DFT results

Calculations on hexagonal TiNi3Ge2 (space group P63/mmc, No. 194) (-2.4% uniaxial strain along [0001], other dimensions held) with DFT (LDA) yield a density of states within about 0.4 eV of the Fermi level of 0.686 states/eV per atom. With DFT (LDA), we obtain for orthorhombic Zn4InPbSi2As8 (space group Amm2, No. 38) a density of states within about 0.4 eV of the Fermi level of 0.311 states/eV per atom. Calculations on monoclinic Mn2Pd3Ag4Au2 (space group C2/m, No. 12) (no spin) with DFT-HSE06 (remark: doubtful: it relaxed to a cell whose proportions differ from the given one's by over 8%) yield a density of states within about 0.4 eV of the Fermi level of 0.297 states/eV per atom and an energy relative to the ferromagnetic start of 4512 meV per Mn atom. With DFT-r2SCAN, we obtain for Fe7Pt2Co5 (space group P4/mmm) a density of states within about 0.4 eV of the Fermi level of 0.523 states/eV per atom, a spin polarisation near the Fermi level of -51.40 % and a largest spin moment on one atom of 3.105 μB. Calculations on triclinic Ti4NbW3Cu4 (space group P-1, No. 2) with DFT-r2SCAN yield a density of states within about 0.4 eV of the Fermi level of 0.636 states/eV per atom. With r²SCAN+D3(BJ), we obtain for trigonal Pt5Se6Te4 (space group P-3m1, No. 164) (-0.75% uniaxial strain along [1-100]) a density of states within about 0.4 eV of the Fermi level of 0.334 states/eV per atom, an energy relative to the unstrained cell of 0.419 meV/atom and a uniaxial stress, positive in tension of -0.838 GPa. Calculations on hexagonal TaNb2MoS8 (space group P-6m2, No. 187) (+4.5% uniaxial strain along [1-100]) with rev-vdW-DF2 yield a density of states within about 0.4 eV of the Fermi level of 0.535 states/eV per atom, an energy relative to the unstrained cell of 18.69 meV/atom and a uniaxial stress, positive in tension of 7.006 GPa. Calculations on orthorhombic LaTiO3 (space group Pnma) (+1.6% uniaxial strain along [001]) with TM yield a density of states within about 0.4 eV of the Fermi level of 0.492 states/eV per atom. With DFT-r2SCAN, we obtain for orthorhombic CoNiSi4 (space group Pmmn, No. 59) (-3% biaxial strain in the (100) plane) a density of states within about 0.4 eV of the Fermi level of 0.176 states/eV per atom, an energy relative to the unstrained cell of 27.57 meV/atom and a mean in-plane stress, positive in tension of -12.53 GPa. Calculations on tetragonal Ni2AgCuIn8 (space group P422, No. 89) with DFT-r2SCAN yield a density of states within about 0.4 eV of the Fermi level of 0.424 states/eV per atom. With DFT-PBEsol, we obtain for La2Pt8NiPd (space group P6/mmm) (-2% biaxial strain in the (10-10) plane) a density of states within about 0.4 eV of the Fermi level of 0.702 states/eV per atom, an energy relative to the unstrained cell of 15.04 meV/atom and a mean in-plane stress, positive in tension of -6.961 GPa. Calculations on triclinic C42H24N16Se2 (space group P-1, No. 2) with r²SCAN+D3(BJ) yield a density of states within about 0.4 eV of the Fermi level of 0.068 states/eV per atom, a shear modulus (Hill average) of 5.27 GPa, a Young's modulus (Hill average) of 13.91 GPa and a Poisson's ratio (Hill average) of 0.320. Calculations on trigonal Ba3FeTa2O9 (space group P-3m1, No. 164) with r²SCAN+rVV10 (remark: doubtful: the run may have ended in a false, metastable or unconverged electronic or spin state) yield a density of states within about 0.4 eV of the Fermi level of 0.171 states/eV per atom and a spin polarisation near the Fermi level of -99.91 %. Calculations on tetragonal NiIn5 (space group I4/mcm, No. 140) with DFT-PBEsol yield a density of states within about 0.4 eV of the Fermi level of 0.357 states/eV per atom. With optPBE-vdW, we obtain for hexagonal VPtAl (space group P63/mmc, No. 194) (spins alternating (10-10) planes) a density of states within about 0.4 eV of the Fermi level of 1.054 states/eV per atom and an energy relative to the ferromagnetic start of -7.77 meV per V atom. Calculations on tetragonal Ba2YFe3O8 (space group P4/mmm, No. 123) with DFT-r2SCAN yield a density of states within about 0.4 eV of the Fermi level of 0.190 states/eV per atom, a spin polarisation near the Fermi level of -57.72 % and a largest spin moment on one atom of 4.040 μB. Experiment gives it an ordered moment of 3.8 μB (for Fe, 10 K, neutron diffraction). With DFT-r2SCAN, we obtain for monoclinic HfTiMo2Si8 (space group P2, No. 3) a density of states within about 0.4 eV of the Fermi level of 0.316 states/eV per atom. With DFT-PBEsol, we obtain for Co3Ni3Al5Ge (space group Cmm2) (on the lattice of Co3Ru3Al5Ge) a density of states within about 0.4 eV of the Fermi level of 0.516 states/eV per atom, a spin polarisation near the Fermi level of -1.87 % and a largest spin moment on one atom of 0.614 μB. Calculations on orthorhombic V4WCr3N4 (space group Amm2, No. 38) with TASK yield a density of states within about 0.4 eV of the Fermi level of 0.473 states/eV per atom. Calculations on Y5Se7 (space group C2/m) (on the lattice of Y5S7) with r²SCAN+D3(BJ) yield a density of states within about 0.4 eV of the Fermi level of 0.190 states/eV per atom. With DFT-r2SCAN, we obtain for rhombohedral SrCa3Pt2Pd (space group R3m, No. 160) (R3m order with 25% unlike pairs) a density of states within about 0.4 eV of the Fermi level of 0.314 states/eV per atom and an energy relative to the R3m order with 50% unlike pairs of 5.797 meV/atom. With DFT-r2SCAN, we obtain for Nb2Fe3Co (space group P63/mmc) a density of states within about 0.4 eV of the Fermi level of 1.135 states/eV per atom, a spin polarisation near the Fermi level of -3.50 % and a largest spin moment on one atom of 2.037 μB. Calculations on trigonal Mo2Re2S7Se (space group P3m1, No. 156) (at 0.5 GPa) with vdW-DF3-opt1 yield a density of states within about 0.4 eV of the Fermi level of 0.520 states/eV per atom. Calculations on orthorhombic Zr2NbNi4Si4 (space group Imm2, No. 44) with WC yield a density of states within about 0.4 eV of the Fermi level of 0.520 states/eV per atom. With r²SCAN+D3(BJ), we obtain for Ti3AlC2 (space group P63/mmc) a density of states within about 0.4 eV of the Fermi level of 0.293 states/eV per atom. Calculations on WIr2Co (space group I4/mmm) (spins parallel) with DFT-r2SCAN yield a density of states within about 0.4 eV of the Fermi level of 0.555 states/eV per atom, a spin polarisation near the Fermi level of -21.27 % and a largest spin moment on one atom of 1.827 μB. Calculations on rhombohedral Ge5Te6 (space group R-3m, No. 166) (+1% biaxial strain in the (0001) plane) with rev-vdW-DF2 yield a density of states within about 0.4 eV of the Fermi level of 0.524 states/eV per atom, an energy relative to the unstrained cell of 1.197 meV/atom and a mean in-plane stress, positive in tension of 0.552 GPa. Calculations on Hf3VSe7Te (space group P3m1) with TM yield a density of states within about 0.4 eV of the Fermi level of 0.282 states/eV per atom, a spin polarisation near the Fermi level of 54.83 % and a largest spin moment on one atom of 1.357 μB. With DFT-r2SCAN, we obtain for tetragonal MnPd2Pt9 (space group P4/mmm, No. 123) a density of states within about 0.4 eV of the Fermi level of 1.151 states/eV per atom, a spin polarisation near the Fermi level of 9.10 %, a shear modulus (Hill average) of 71.31 GPa, a Young's modulus (Hill average) of 194.8 GPa, an elastic constant C11 of 304.9 GPa and an elastic constant C12 of 215.9 GPa. Calculations on trigonal ZrMoSe2Te2 (space group P-3m1, No. 164) with DFT-HSE06 yield a density of states within about 0.4 eV of the Fermi level of 0.280 states/eV per atom. Calculations on monoclinic Mg3LuTi2N3O3 (space group C2/m, No. 12) with DFT-PBEsol yield a density of states within about 0.4 eV of the Fermi level of 0.289 states/eV per atom, a shear modulus (Hill average) of 143.0 GPa, a Young's modulus (Hill average) of 345.1 GPa, a Poisson's ratio (Hill average) of 0.206, a longitudinal speed of sound in a polycrystal of 8.082 km/s and a transverse speed of sound in a polycrystal of 4.917 km/s. With DFT-r2SCAN, we obtain for orthorhombic Pt10SnPb (space group Pmmm, No. 47) a density of states within about 0.4 eV of the Fermi level of 0.790 states/eV per atom, a shear modulus (Hill average) of 45.19 GPa, a Young's modulus (Hill average) of 126.9 GPa, a Poisson's ratio (Hill average) of 0.404, a longitudinal speed of sound in a polycrystal of 3.809 km/s and a transverse speed of sound in a polycrystal of 1.526 km/s.